Computed values

Ag8Ir8O27 [#115] | DFT (r2SCAN) (remark: the magnetic order is undecided) | magnetization M 0.04 μB per atom